{"formula": "AuSnZnZr", "sg": "Pmmm", "xc": "DFT-r2SCAN", "ε′(633 nm)": 9.3, "ε_2 at 633 nm": 20}
{"formula": "Sc2NbZn", "sg": "P4/mmm", "xc": "DFT-r2SCAN", "ε′(633 nm)": -1.4, "ε_2 at 633 nm": 18}
{"formula": "AsGe3V12", "sg": "Pmmm", "xc": "DFT-r2SCAN", "ε′(633 nm)": 2.4, "ε_2 at 633 nm": 33}
{"formula": "InIrSc2", "sg": "P4/mmm", "xc": "DFT-r2SCAN", "ε′(633 nm)": 0.90, "ε_2 at 633 nm": 20}
{"formula": "PtRh4Ru4", "sg": "I4/mmm", "xc": "DFT-r2SCAN", "ε′(633 nm)": -36, "ε_2 at 633 nm": 40}
{"formula": "CaZnSi", "sg": "P63/mmc", "xc": "DFT-r2SCAN", "ε′(633 nm)": 16, "ε_2 at 633 nm": 22}
{"formula": "B2La2MgRh5", "sg": "P4/mbm", "xc": "DFT-r2SCAN", "ε′(633 nm)": 3.0, "ε_2 at 633 nm": 16}
{"formula": "Sc2Ni3Zn4", "sg": "Fmmm", "xc": "DFT-r2SCAN", "ε′(633 nm)": -11, "ε_2 at 633 nm": 22}
{"formula": "Cu2Zn3", "sg": "P-3m1", "xc": "DFT-r2SCAN", "ε′(633 nm)": -18, "ε_2 at 633 nm": 10}
{"formula": "GaIn3Sr4", "sg": "Pmm2", "xc": "DFT-r2SCAN", "ε′(633 nm)": -4.8, "ε_2 at 633 nm": 16}
{"formula": "YbAs (ytterbium arsenide)", "sg": "Fm-3m", "xc": "DFT-r2SCAN", "ε′(633 nm)": 1.4, "ε_2 at 633 nm": 5.7}
{"formula": "AgCa8Sn2", "sg": "C2/m", "xc": "DFT-r2SCAN", "ε′(633 nm)": -1.3, "ε_2 at 633 nm": 13}
{"formula": "NbScZn4", "sg": "F-43m", "xc": "DFT-r2SCAN", "ε′(633 nm)": 4.4, "ε_2 at 633 nm": 19}
{"formula": "Mg2Sc", "sg": "Cmcm", "xc": "DFT-r2SCAN", "ε′(633 nm)": -6.6, "ε_2 at 633 nm": 17}
{"formula": "Ga4In2Sn", "sg": "Cmmm", "xc": "DFT-r2SCAN", "ε′(633 nm)": -50, "ε_2 at 633 nm": 21}
{"formula": "Ca2GaIr2Mg3", "sg": "Cm", "xc": "DFT-r2SCAN", "ε′(633 nm)": -5.6, "ε_2 at 633 nm": 17}
{"formula": "Mg6Sr2Zn", "sg": "C2/m", "xc": "DFT-r2SCAN", "ε′(633 nm)": -15, "ε_2 at 633 nm": 11}
{"formula": "Al5Mg2Ta", "sg": "I4/mmm", "xc": "DFT-r2SCAN", "ε′(633 nm)": -2.6, "ε_2 at 633 nm": 36}
{"formula": "C2ReTm2", "sg": "Pnma", "xc": "DFT-r2SCAN", "ε′(633 nm)": 6.4, "ε_2 at 633 nm": 14}
{"formula": "Co6VW", "sg": "P-6m2", "xc": "DFT-r2SCAN", "ε′(633 nm)": 11, "ε_2 at 633 nm": 58}
{"formula": "CrCu7", "sg": "Fm-3m", "xc": "DFT-r2SCAN", "ε′(633 nm)": -14, "ε_2 at 633 nm": 18}
{"formula": "Ga2Ni4YZn", "sg": "R-3m", "xc": "DFT-r2SCAN", "ε′(633 nm)": -7.8, "ε_2 at 633 nm": 14}
{"formula": "Ir5Sc2Sn", "sg": "Pbam", "xc": "DFT-r2SCAN", "ε′(633 nm)": 15, "ε_2 at 633 nm": 26}
{"formula": "CaScZnGa", "sg": "F-43m", "xc": "DFT-r2SCAN", "ε′(633 nm)": 0.28, "ε_2 at 633 nm": 20}
{"formula": "Si6Tc7U4", "sg": "Im-3m", "xc": "DFT-r2SCAN", "ε′(633 nm)": 10, "ε_2 at 633 nm": 33}
{"formula": "WPdPt2", "sg": "P4/mmm", "xc": "DFT-r2SCAN", "ε′(633 nm)": -4.2, "ε_2 at 633 nm": 28}
{"formula": "LaSb2Y", "sg": "R-3m", "xc": "r²SCAN+rVV10", "ε′(633 nm)": 9.1, "ε_2 at 633 nm": 10}
{"formula": "ScRuGa", "sg": "P-62m", "xc": "DFT-r2SCAN", "ε′(633 nm)": -2.6, "ε_2 at 633 nm": 24}
{"formula": "MoTa2", "sg": "I4/mmm", "xc": "DFT-r2SCAN", "ε′(633 nm)": 0.46, "ε_2 at 633 nm": 22}
{"formula": "LaRhAg", "sg": "Pmma", "xc": "DFT-r2SCAN", "ε′(633 nm)": -0.08, "ε_2 at 633 nm": 21}
{"formula": "Ba3Mg", "sg": "P4/mmm", "xc": "DFT-r2SCAN", "ε′(633 nm)": -4.6, "ε_2 at 633 nm": 7.8}
{"formula": "Li3Cu4Ga2", "sg": "P-3m1", "xc": "DFT-r2SCAN", "ε′(633 nm)": -17, "ε_2 at 633 nm": 4.1}